Computed values

Ir7Cd (Fm-3m) | PET-MAD-S 1.6 (machine-learned potential) | longitudinal speed of sound in a polycrystal 4.742 km/s | transverse speed of sound in a polycrystal 2.664 km/s | elastic Debye temperature 360.6 K